[PBEsol on HSE06 geometries] hexagonal gallium(III) nitride, Pb-on-Ga substitution, charge 0, spin 1/2, about C3v symmetry, nucleus: Ga with 4 N at 1.93 to 1.95 Å, 6.78 Å from the atom with the most spin, mean of 6 alike: ⁶⁹Ga nuclear quadrupole coupling eQV_zz/h = 3.64 MHz, N↑ − N↓ in the atom's Voronoi cell = 0.001 electrons